Calculations on IrNiCu$_{2}$Al$_{4}$ [Cmm2] with r2SCAN meta-GGA yield a cell parameter a of 5.145 Å, a lattice parameter b of 7.823 Å and a c-axis lattice parameter of 5.145 Å.

Calculations on a substitutional iron impurity at the copper site in rhombohedral ScCuO$_{2}$ (1/7 substitution) with HSE06 hybrid DFT yield a M$_{tot}$ per cell of 3 μB and a largest atomic spin magnetic moment of 3.082 μB.

With HSE06 hybrid DFT, we obtain for a (001)-oriented TiTaSb surface [I4/mmm] (7.1 Å slab) a vacuum work function of 3.52 eV.

With vdW-DF-cx, we obtain for Sr$_{2}$IrN$_{2}$ [I4/mmm] (remark: doubtful: it includes the strain energy of another functional's geometry) a formation enthalpy of -0.68 eV atom⁻¹.

With HISS, we obtain for Nb$_{2}$W$_{2}$Mo [Fmm2] a density of states within about 0.2 eV of the Fermi energy of 0.484 states/eV per atom.

Calculations on the neutral nickel vacancy (7-fold site) in SrNi$_{3}$Si$_{2}$ [P6$_{3}$/mmc] (relative to the pure elements, supercell of 36 atoms) with PET-OMat-S (machine-learned potential) yield a formation enthalpy of 1.32 eV.

Calculations on a (100)-oriented Hf$_{2}$TaSi$_{2}$ surface [P4/mbm] (13.6 Å slab) with PET-OMat-S (machine-learned potential) yield a surface formation energy of 2.50 J m⁻².

Calculations on a (100)-oriented ScRuPtSn surface [I$\bar{4}$m2] (4.3 Å slab) with r2SCAN+SOC yield a surface formation energy of 1.49 J m⁻².

With r2SCAN meta-GGA, we obtain for a (101)-oriented Ca$_{2}$LaAu$_{2}$ surface [P4/mbm] (7.6 Å slab) a density of states within about 0.2 eV of the Fermi energy of 0.829 states/eV per atom.

With r2SCAN meta-GGA, we obtain for a substitutional germanium impurity at the gallium site (5-fold site) in LaZnGa$_{3}$ [I4mm] (1/15 substitution) a density of states within about 0.4 eV of the Fermi energy of 0.260 states/eV per atom.

Calculations on Cd8SeSTe6 [Pm] with PET-OMAD-S (machine-learned potential) yield an atomic volume of 32.2 Å³/atom.

With DFT (PBEsol), we obtain for VCrFe$_{2}$ [F$\bar{4}$3m] a cell parameter a of 5.632 Å.

With DFT (PBEsol), we obtain for P substituting for Se in Hg2Zn2SeTe3 [R3m] (1 in 4) a substitutional energy of 1.20 eV.

Calculations on the (010) surface of TiCoP [Pnma] (3.5 Å film) with HSEsol yield a vacuum work function of 4.45 eV.

Calculations on a slab cut parallel to the (11$\bar{2}$0) plane of LaIrZn (~11 Å thick, outermost Ir replaced by Pt) with optB88-vdW yield a density of states within about 0.2 eV of the Fermi energy of 0.681 states/eV per atom.

Calculations on a (11$\bar{2}$0)-oriented K$_{2}$MgCoH$_{6}$ surface [P$\bar{3}$m1] (8.6 Å slab) with r2SCAN+rVV10 yield a vacuum work function of 2.56 eV.

Calculations on the (11-20) surface of NaSe [P63/mmc] (7.0 Å film) with r2SCAN meta-GGA yield an EA of 3.40 eV.

With HSE06 hybrid DFT, we obtain for a slab cut parallel to the (010) plane of Mg$_{3}$Ga$_{2}$Al (thickness ≈ 7 Å, indexed as {001} in the underlying tetragonal cell, In substituted for the outermost Mg) a vacuum work function of 4.15 eV.

With optB88-vdW, we obtain for a (100)-oriented BaNiGe surface [Pnma] (8.8 Å slab) (remark: doubtful: it includes the strain energy of another functional's geometry) a surface formation energy of 0.86 J m⁻².

Calculations on a neutral Te vacancy (next to 4 Sc) in SrSc2Te4 [P21/m] (28-atom cell, from the pure elements) with PET-OMat-S (machine-learned potential) yield a formation enthalpy of 3.06 eV.

With HISS, we obtain for a substitutional niobium impurity at the iron site (8-fold site) in η-Fe$_{5}$Si$_{3}$ (1/20 substitution) a density of states within about 0.4 eV of the Fermi energy of 0.189 states/eV per atom, a spin polarisation near the Fermi level of 3.19 %, a M$_{tot}$ per cell of 41.02 μB and a largest atomic spin magnetic moment of 2.735 μB.

With HSE06 hybrid DFT, we obtain for the (100) surface of Zr2AuAg [I4/mmm] (8.5 Å film) a calculated band gap of 0.00 eV.

With r2SCAN meta-GGA, we obtain for a two-dimensional structure of ZrS$_{2}$ an ionization potential of 6.82 eV.

With optPBE-vdW, we obtain for a (001)-oriented YNi$_{4}$Sn$_{6}$ surface [I$\bar{4}$2m] (9.3 Å slab) a vacuum work function of 4.61 eV.

Calculations on ordered In$_{0.4}$Ga$_{0.6}$Sb [I$\bar{4}$m2] with SOGGA (remark: doubtful: it includes the strain energy of another functional's geometry) yield a formation enthalpy of -0.04 eV atom⁻¹.

Calculations on LiHSe [Cc] with PBEsol+D3(BJ) yield a calculated widest band gap in the vicinity of the Fermi level of 2.630 eV and a calculated energy separation between the highest filled and lowest empty states of 2.630 eV.

With DFT (PBEsol), we obtain for a slab cut parallel to the (001) plane of Ti$_{5}$WRu$_{6}$ (around 13 Å thick, {110} surface in the parent cubic setting, substitutional Al on the outermost Ru sites) an average nearest-neighbor distance of 2.612 Å, an out-of-plane distance between the outermost atoms of 11.43 Å and a distance from a substituted site to the nearest host atom in the film of 2.672 Å.

With r2SCAN meta-GGA, we obtain for P substituting for As (next to 4 In) in In4Ga3As3Sb4 [P1] (1 in 6) a substitutional energy of 0.08 eV.

With r2SCAN meta-GGA, we obtain for a neutral Zr vacancy in ZrNbRu2 [Fm-3m] (32-atom cell) an avg. 1NN radial relaxation around the defect (+ outward, − inward) of -0.040 Å and a maximum atomic displacement in the host lattice of 0.122 Å.

Calculations on a (100)-oriented RaAgPoF surface [P4/nmm] (9.4 Å slab) with HSE06 hybrid DFT yield an EA of 2.65 eV.

Calculations on the (0001) surface of hcp Co [P63/mmc] (17.9 Å film) with PBEsol+DMFT yield a largest lasting magnetic moment of any d shell in the paramagnetic regime of 0.932 μB, a max. instantaneous d moment of 1.671 μB and a quasiparticle mass renormalisation of 2.162.

With rev-vdW-DF2, we obtain for the (110) surface of TiMnRuAl [F-43m] (8.4 Å film) a calculated band gap of 0.00 eV.